{"formula": "LaAuSe2", "sg": "Pnnm", "case": "biaxially strained by -4.5% in the (010) plane", "xc": "WC", "calculated band gap [eV]": 1.11}